Simulation summary

| formula | case | theory | remark | result |
|---|---|---|---|---|
| N substituting for one Cu atom at a depth of 3.5 Å in Al-terminated θ-CuAl2(001) | structural relaxation displaces nitrogen from the site | rev-vdW-DF2 | metastable, as the impurity lies lower away from the site | Δz of N from the topmost clean-surface atoms (positive outward) -3.02 Å; displacement Δr of N from its nominal lattice site 2.29 Å; N–Al nearest-neighbour distance 1.87 Å; N Bader charge -2.35 e; greatest distance moved by a host atom 0.51 Å |
| atomic N on the Si-terminated tetragonal MoSi2(112) surface | N coverage 1.2 atoms/nm², lowest-energy site | rev-vdW-DF2 | - | Δz of N from the topmost clean-surface atoms (positive outward) 0.49 Å; N–Si nearest-neighbour distance 1.72 Å; N Bader charge -1.91 e |
| subsurface interstitial N under the Rh(111) surface | the most weakly bound atom of an adsorbed layer of 10.6 N atoms/nm² (6 per cell), with the others left on the surface, most stable site 2.15 to 4.3 Å deep | rev-vdW-DF2 | - | Δz of N from the topmost clean-surface atoms (positive outward) -3.14 Å; N–Rh nearest-neighbour distance 1.98 Å; minimum separation between this N and the remaining N adatoms 4.83 Å; N Bader charge -0.82 e |
| Mo(110) slab with a single N-for-Mo substitution at 2.1 Å depth | structural relaxation displaces nitrogen from the site | rev-vdW-DF2 | - | Δz of N from the topmost clean-surface atoms (positive outward) -1.13 Å; displacement Δr of N from its nominal lattice site 1.46 Å; N–Mo nearest-neighbour distance 2.04 Å; N Bader charge -1.30 e; greatest distance moved by a host atom 0.42 Å |
| adsorbed N atom on NiSi2(111) with Si termination | N coverage 2.0 atoms/nm², lowest-energy site | rev-vdW-DF2 | - | Δz of N from the topmost clean-surface atoms (positive outward) 1.03 Å; N–Si nearest-neighbour distance 1.77 Å; N–Ni nearest-neighbour distance 2.09 Å; N Bader charge -1.78 e |
| N in place of one Ti atom 4.2 Å below the Al-terminated γ-TiAl(110) surface | indices of the four-atom cell, N relaxes off the site | rev-vdW-DF2 | - | Δz of N from the topmost clean-surface atoms (positive outward) -2.77 Å; displacement Δr of N from its nominal lattice site 1.92 Å; N–Ti nearest-neighbour distance 1.99 Å; N–Al nearest-neighbour distance 2.00 Å; N Bader charge -2.02 e; greatest distance moved by a host atom 0.12 Å |
| N in place of one W atom 4.6 Å below the W(100) surface | N relaxes off the site | rev-vdW-DF2 | - | Δz of N from the topmost clean-surface atoms (positive outward) -3.12 Å; displacement Δr of N from its nominal lattice site 1.53 Å; N–W nearest-neighbour distance 2.08 Å; N Bader charge -1.42 e; greatest distance moved by a host atom 0.44 Å |
| Ti(0001) slab with a single N-for-Ti substitution at 2.2 Å depth | structural relaxation displaces nitrogen from the site | rev-vdW-DF2 | magnetic, but relaxed without spin; metastable, as a structure with a displaced host atom lies over 1 eV lower | Δz of N from the topmost clean-surface atoms (positive outward) -1.34 Å; displacement Δr of N from its nominal lattice site 1.26 Å; N–Ti nearest-neighbour distance 2.00 Å; N Bader charge -1.69 e; greatest distance moved by a host atom 0.81 Å |
| single N-for-Ir substitution 0.8 Å under the terminating Si plane of IrSi(011) | unit cell with b < a < c, N leaves the site during geometry optimization | rev-vdW-DF2 | run without spin, though it may be magnetic | Δz of N from the topmost clean-surface atoms (positive outward) -0.28 Å; displacement Δr of N from its nominal lattice site 1.42 Å; N–Si nearest-neighbour distance 1.74 Å; N–Ir nearest-neighbour distance 2.01 Å; N Bader charge -1.74 e; greatest distance moved by a host atom 0.32 Å |
| single N-for-Nb substitution 3.3 Å under the terminating Si plane of NbSi2(10-12) | structural relaxation displaces nitrogen from the site | rev-vdW-DF2 | - | Δz of N from the topmost clean-surface atoms (positive outward) -2.52 Å; displacement Δr of N from its nominal lattice site 1.41 Å; N–Si nearest-neighbour distance 1.81 Å; N Bader charge -2.11 e; greatest distance moved by a host atom 0.81 Å |
| substitutional N at the Ir site 2.3 Å below the Al/Ir-terminated IrAl(110) surface | structural relaxation displaces nitrogen from the site | rev-vdW-DF2 | - | Δz of N from the topmost clean-surface atoms (positive outward) -3.09 Å; displacement Δr of N from its nominal lattice site 1.12 Å; N–Al nearest-neighbour distance 1.96 Å; N–Ir nearest-neighbour distance 2.11 Å; N Bader charge -2.01 e; greatest distance moved by a host atom 0.25 Å |
| TS for N penetration into the Al/Ni-terminated NiAl(110) surface | 1.4 nitrogen atoms nm⁻², on the path linking the energetically preferred shallow (≤ 2.15 Å) and deeper (2.15–4.3 Å) subsurface positions | rev-vdW-DF2 | - | Δz of N from the topmost clean-surface atoms (positive outward) -3.59 Å; N–Al nearest-neighbour distance 1.84 Å; N–Ni nearest-neighbour distance 1.90 Å; N Bader charge -1.81 e |